First-principles data

1. Y4Bi2PTe (P2/m, no. 10): r2SCAN+rVV10 mean atomic volume 28.3 Å³ per atom
2. Rb5SbO5 (C2/c, no. 15): r²SCAN mean atomic volume 21.1 Å³ per atom
3. C18H24N2O4Pd (P-1, no. 2): r2SCAN+rVV10 mean atomic volume 8.7 Å³ per atom
4. Mg3Zn2 (Immm, no. 71): r²SCAN mean atomic volume 19.1 Å³ per atom
5. ScVSi (Pnma, no. 62): r²SCAN mean atomic volume 16.9 Å³ per atom
6. Hf2CrIn (P4/mmm): r²SCAN mean atomic volume 19.0 Å³ per atom
7. Fr2MnF6 (Fm-3m, no. 225): r2SCAN+U mean atomic volume 21.3 Å³ per atom
8. CuCo5S8 (F-43m): r²SCAN mean atomic volume 15.0 Å³ per atom